First-principles data

DFT-PBEsol predicts that the (110) surface of Ba2PoMnO6 (Fm-3m) (5.8 Å film) (remark: not the ground state) has a surface energy of 0.89 J/m².